DFT results

Within ωB97M-V//ωB97X-D3(BJ), the gas-phase reaction RuH2Cl⁻ → RuH2 + Cl⁻ (remark: not checked against measurements) is found to have a ΔE_diss(0 K) of 2.20 eV.